Simulation summary

Within PBEsol, ordered Ta0.5Nb0.5As [Imm2, No. 44] (ε_biax = +0.5% in the (001) plane) is found to have a strain energy E_s of 0.788 meV atom⁻¹ and an average in-plane normal stress (+ tensile, − compressive) of 1.439 GPa.
YIn2N3 [Immm] (+0.8% biaxial strain in the (001) plane) was studied in PBE, where its strain energy E_s equals 1.551 meV atom⁻¹ and its average in-plane normal stress (+ tensile, − compressive) equals 2.621 GPa.
TiSiC2 [P3m1, No. 156] (ε_biax = -1% in the (0001) plane) was studied in PBE, where its strain energy E_s equals 2.370 meV atom⁻¹ and its average in-plane normal stress (+ tensile, − compressive) equals -3.225 GPa.
the manganese gold gallium carbide Mn6AuGaC2 [P4/mmm, No. 123] (ε_biax = +0.5% in the (100) plane) was studied in r2SCAN (remark: doubtful: it includes the strain energy of another functional's geometry), where its strain energy E_s equals -2.578 meV atom⁻¹.
Ga2Al2N2AsP [P2, No. 3] (ε_biax = +0.5% in the (001) plane) was studied in PBE, where its strain energy E_s equals 0.418 meV atom⁻¹ and its average in-plane normal stress (+ tensile, − compressive) equals 0.808 GPa.
Within PBE, SnSi3 [P-4m2] (+1.5% uniaxial strain along [110]) is found to have a strain energy E_s of 1.513 meV atom⁻¹ and a uniaxial tensile stress (negative in compression) of 1.380 GPa.
ZrTe5 [Cmcm] (+3% uniaxial strain along [100]) was studied in PBE+D3(BJ), where its strain energy E_s equals 6.505 meV atom⁻¹ and its uniaxial tensile stress (negative in compression) equals 2.065 GPa.
CuPt-ordered In0.5Ga0.5Sb (under uniaxial strain of -1.2% in the [0001] direction) was studied in PBE, where its strain energy E_s equals 1.075 meV atom⁻¹ and its uniaxial tensile stress (negative in compression) equals -0.828 GPa.
ordered Ga0.5Al0.5P [Pmn2_1, No. 31] (ε_biax = -1.5% in the (001) plane) was studied in PBE, where its strain energy E_s equals 4.046 meV atom⁻¹ and its average in-plane normal stress (+ tensile, − compressive) equals -2.034 GPa.
Within rev-vdW-DF2, a two-dimensional structure of boron nitride (BN) (biaxial strain ε_∥ = +3%) is found to have a strain energy E_s of 49.67 meV atom⁻¹ and a mean in-plane 2D stress (positive = tensile) of 9.235 N/m.
Zn4GeSiO8 [I-4, No. 82] (under uniaxial strain of +1% in the [110] direction) was studied in PBE, where its strain energy E_s equals 0.445 meV atom⁻¹ and its uniaxial tensile stress (negative in compression) equals 1.179 GPa.
A two-dimensional structure of ordered Sn0.5Ge0.5S2 (uniaxially strained in-plane by -1%, normal to a shortest lattice vector) was studied in PET-MAD-S 1.6+D3(BJ) (machine-learned potential), where its strain energy E_s equals 0.844 meV atom⁻¹ and its in-plane uniaxial stress (+ tensile, − compressive) equals -0.752 N/m.
Within PET-OMat-S+D3(BJ) (machine-learned potential), ordered Ga0.25Al0.75N [Cm, No. 8] ((001) biaxial strain, ε_∥ = +2.4%, ε_⊥ = 0) is found to have a strain energy E_s of 17.13 meV atom⁻¹ and an average in-plane normal stress (+ tensile, − compressive) of 10.16 GPa.
Within PET-OMat-S (machine-learned potential), Si6CGe5 [P3m1, No. 156] (ε_biax = -0.8% in the (0001) plane) is found to have a strain energy E_s of 1.436 meV atom⁻¹ and an average in-plane normal stress (+ tensile, − compressive) of -1.437 GPa.
3C-silicon carbide (under uniaxial strain of +1.2% in the [110] direction) was studied in Tersoff (force field), where its strain energy E_s equals 2.249 meV atom⁻¹ and its uniaxial tensile stress (negative in compression) equals 5.947 GPa.
Within CHGNet 0.3.0 (machine-learned potential), the magnesium zirconium osmium carbide MgZrOs2C4 [P4mm, No. 99] (ε_biax = +2% in the (110) plane) is found to have a strain energy E_s of 8.327 meV atom⁻¹ and an average in-plane normal stress (+ tensile, − compressive) of 5.779 GPa.
CoNiO2 [P2/m] (-3% biaxial strain in the (010) plane) was studied in rigid-ion Morse (force field) (remark: doubtful), where its strain energy E_s equals 19.83 meV atom⁻¹ and its average in-plane normal stress (+ tensile, − compressive) equals -11.78 GPa.
Within rigid-ion Morse (force field), cuprite (cuprous oxide) (ε_biax = +0.75% in the (001) plane) is found to have a strain energy E_s of -0.118 meV atom⁻¹ and an average in-plane normal stress (+ tensile, − compressive) of -0.197 GPa.
Within SevenNet-l3i5 (machine-learned potential), the barium strontium ruthenium oxide BaSrRu2O6 [Amm2, No. 38] (under uniaxial strain of +1.6% in the [100] direction) is found to have a strain energy E_s of 1.299 meV atom⁻¹ and a uniaxial tensile stress (negative in compression) of 1.958 GPa.
Ni3Sn4 [C2/m] (-3% biaxial strain in the (100) plane, other dimensions held) was studied in PET-OMat-S (machine-learned potential), where its strain energy E_s equals 25.85 meV atom⁻¹ and its average in-plane normal stress (+ tensile, − compressive) equals -8.227 GPa.
lead zirconate (PbZrO3) [P4mm, No. 99] (ε_biax = -0.75% in the (001) plane) was studied in PET-MAD-S 1.6 (machine-learned potential), where its strain energy E_s equals 1.160 meV atom⁻¹ and its average in-plane normal stress (+ tensile, − compressive) equals -1.694 GPa.
ordered Hf0.125Ti0.875Si [Pm, No. 6] (ε = -2.4% along [100], all other strain components zero) was studied in PET-MAD-S 1.6 (machine-learned potential), where its strain energy E_s equals 8.412 meV atom⁻¹ and its uniaxial tensile stress (negative in compression) equals -7.580 GPa.
Within MACE-MPA-0 (machine-learned potential), RuIrCu6Al8 intermetallic [Cmmm, No. 65] (under uniaxial strain of -0.5% in the [100] direction) is found to have a strain energy E_s of 0.098 meV atom⁻¹ and a uniaxial tensile stress (negative in compression) of -0.479 GPa.
HfO2 [P42/nmc] (-1% biaxial strain in the (001) plane) was studied in CHGNet 0.3.0 (machine-learned potential), where its strain energy E_s equals 3.502 meV atom⁻¹ and its average in-plane normal stress (+ tensile, − compressive) equals -4.963 GPa.